Simulation summary

Formula & Space group & Case & Theory & Remark & Result \\
\hline
SnSiO$_{4}$ & No. 113 & - & HSE06@PBE & - & computed band gap 3.59 eV \\
2H-WSSe & - & nanosheet, layer count 3 & HSE06@PBE & doubtful & ionization energy 5.86 eV \\
GeSi$_{8}$C$_{3}$ & No. 156 & neutral missing Si atom (VSi) (site 8 of 8), 36-atom supercell & GGA-PBEsol & - & density of states within about 0.4 eV of the Fermi level 0.202 states/eV per atom \\
Sb$_{4}$Se$_{3}$Te$_{3}$ & No. 6 & nanosheet, number of layers: 1 & HSE06@PBE & doubtful & electron affinity 4.46 eV \\
zirconium(IV) silicate & - & (001)-oriented film, t ≈ 13 Å, outermost O atoms replaced with Se & HSE06@PBE & - & ionization energy 5.02 eV \\
vanadium tungsten nitride VWN$_{2}$ & No. 25 & - & GGA-PBE & - & formation energy -0.70 eV/atom \\
Ge$_{4}$H & - & nanosheet, outermost H replaced by Cl & GGA-PBEsol & - & work function 5.52 eV \\
(100) intermetallic TiAg surface & No. 129 & film 8.5 angstroms in thickness & optB86b-vdW & - & work function 3.86 eV \\